Q: What does r2SCAN+rVV10 give for cubic CdSe (110) with a cubic KCl (110) overlayer, fit 3?
A: The work of separation (WoS) is 0.587 J/m2, the shortest interfacial contact distance is 2.67 Å and the interface dipole is -1.69 eV.